Computed values

[r²SCAN ΔSCF on r²SCAN+rVV10 geometries] clean (110) surface of RuAl, surface Ru atom (bonded to 6 Al and 4 Ru, and to P of the adsorbate; level with the adsorbate-free surface's top heavy atom; one of 2 alike) beside reacted PCl3 (split into P (on Al and Ru) and 3 × Cl (on Al and Ru)), coverage 1.00 per nm² (remark: its lab check passed, but had no case like this; its calibration, in a metal, may not carry over; other products may be lower): binding energy E_b of the ruthenium 3d5/2 level with respect to the Fermi energy after calibration to one experimental line = 279.03 eV
[PBEsol] single Ru adatom on clean α-MoO3(010), unreacted with the surface (remark: the same calculation in r2SCAN+rVV10 missed its lab check): adsorption energy relative to the isolated gas-phase atom (positive = exothermic) = 4.77 eV
[PBE0-D3(BJ)//ωB97X-D3(BJ)] gas-phase electron-impact dissociative ionization SbOBr + e⁻ → O⁺ + SbBr + 2e⁻ (remark: not checked against measurements): 0 K thermochemical threshold energy = 18.05 eV
[HSE06 ΔSCF] (001)Si/Si3N4 structure, Si atom (bonded to 4 N at 1.72 to 1.75 Å; 3.4 Å into the amorphous Si3N4 from the interface) in a stack (remark: atoms' shifts narrowly missed their lab check; one small model of the interface; the frozen core made Si's shifts 12% too large in test molecules; includes this model's interface dipole): ΔE_B(Si 2p) referenced to the average line position inside the silicon = 2.54 eV